Calculated properties

SG4 predicts that neutral vanadium on the tantalum site (site 3 of 3) in Ta4NbVN6 (P-6) (36-atom cell, from the pure elements) (remark: doubtful: it includes the strain energy of another functional's geometry) has a formation energy of 0.88 eV. r²SCAN gives neutral V_{O} in SrRuAlO6 (P312) (27-atom cell, from the pure elements) a formation energy of 0.26 eV. r²SCAN predicts that neutral v_{V} in barium metavanadate (BaV2O6) (C2/m) (27-atom cell, from the pure elements) (remark: doubtful: it includes the strain energy of another functional's geometry) has a formation energy of 11.54 eV. r²SCAN gives neutral V_{S} in ordered Hf2Se0.5S0.5 (P-6m2) (24-atom cell, from the pure elements) a formation energy of 4.68 eV.